First-principles data

Task: estimate the LAK on r2SCAN geometries result for an In atom (neighbours O at 2.13, 2.16, 2.18, 2.18 and 2.22 Å; nearest metal Ga at 3.10 Å; 2.36 Å from the defect) at an O vacancy (charge +1; the missing O was bonded to 3 In; nearest metals In at 1.8 Å, In at 2.3 Å, In at 2.4 Å, Ga at 2.9 Å and Ga at 3.5 Å) in a-InGaZnO4 (cooling rate 3 K/ps) (remark: not checked against measurements; a learned potential made the glass; it may ionize in a larger cell; the isotropic part lacks core polarization; this form is never the stable one in HSE06).
Answer: isotropic ¹¹⁵In HFCC 186 MHz, principal hyperfine parameter Aii of ¹¹⁵In (smallest in magnitude) 180 MHz, principal value of A(¹¹⁵In) with the second-largest magnitude 180 MHz and ¹¹⁵In hyperfine coupling tensor principal component (largest in magnitude) 199 MHz